Simulation summary

PBEsol gives rhombohedral ZrTaSi2 (space group R-3m, no. 166) (biaxial ε∥ = +1%, (0001) plane) a density of states at the Fermi level of 0.584 states/eV per atom, an E_strained − E_unstrained of 1.036 meV/atom and a mean in-plane stress (negative in compression) of 1.015 GPa. PBE gives hexagonal Ga2Ca (space group P6/mmm, no. 191) a density of states at the Fermi level of 0.446 states/eV per atom and an average Fermi velocity of 6.842 10⁵ m/s. PBE gives orthorhombic GaCu2Ag3Ni2 (space group Pmmm, no. 47) (-3% (001) biaxial strain, out-of-plane dimension fixed) a density of states at the Fermi level of 0.278 states/eV per atom. r²SCAN predicts that cubic MnTe (space group Fm-3m, no. 225) (biaxial ε∥ = +0.5%, (111) plane) (remark: not the ground state) has a density of states at the Fermi level of 0.366 states/eV per atom, an average Fermi velocity of 6.430 10⁵ m/s, a spin polarization around the Fermi energy of 14.86 % and a maximum atom-resolved spin moment of 4.389 Bohr magnetons. In the lab, unstrained MnTe (NiAs type, P63/mmc) shows an ordered moment of 5 μB (for Mn). LDA predicts that trigonal Bi2PS3 (space group P-3m1, no. 164) (at p = 1 GPa) (remark: doubtful) has a density of states at the Fermi level of 0.498 states/eV per atom. LDA predicts that WTiO4 (space group Cmmm) (+1.5% uniaxial strain along [001]) has a density of states at the Fermi level of 0.563 states/eV per atom, an E_strained − E_unstrained of 2.155 meV/atom and a uniaxial normal stress (compression negative) of 4.463 GPa. PBE predicts that Au5As (space group R32) has a density of states at the Fermi level of 0.306 states/eV per atom. revPBE predicts that KLaRuO4 (space group I4mm) has a density of states at the Fermi level of 0.622 states/eV per atom. LDA gives orthorhombic Ni2SiAs (space group Pmn2_1, no. 31) (remark: doubtful) a density of states at the Fermi level of 0.438 states/eV per atom. PBE predicts that TiMo (space group Cmmm) has a density of states at the Fermi level of 1.199 states/eV per atom, an average Fermi velocity of 4.419 10⁵ m/s, a Voigt–Reuss–Hill shear modulus of 42.63 GPa, a polycrystalline Young's modulus (Hill) of 118.3 GPa, a Poisson's ratio νH in the Hill approximation of 0.388 and a speed of sound (longitudinal, polycrystalline) of 5.576 km s⁻¹. r²SCAN predicts that rock-salt ZrN has a density of states at the Fermi level of 0.325 states/eV per atom and an average Fermi velocity of 10.52 10⁵ m/s. r²SCAN gives cubic Co3Fe (space group Pm-3m, no. 221) a density of states at the Fermi level of 0.528 states/eV per atom, an average Fermi velocity of 5.060 10⁵ m/s, a spin polarization around the Fermi energy of -54.62 % and a maximum atom-resolved spin moment of 2.921 Bohr magnetons. PBE gives L12 Ni3Mn (space group Pm-3m, no. 221) a density of states at the Fermi level of 0.900 states/eV per atom, a spin polarization around the Fermi energy of -0.16 % and a maximum atom-resolved spin moment of 3.252 Bohr magnetons. When it is measured, the ordered moment is 3.2 μB (for Mn, ordered alloy). PBEsol gives trigonal MoV2TaCN3 (space group P3m1, no. 156) (biaxial ε∥ = -2.4%, (0001) plane) a density of states at the Fermi level of 0.282 states/eV per atom. r2SCAN+rVV10 gives trigonal MoNbSe3S (space group P3m1, no. 156) (biaxial ε∥ = -3%, (0001) plane) a density of states at the Fermi level of 0.473 states/eV per atom. PBEsol gives orthorhombic Sn2CoCu5 (space group Pmm2, no. 25) (at p = 2.5 GPa) a density of states at the Fermi level of 0.539 states/eV per atom.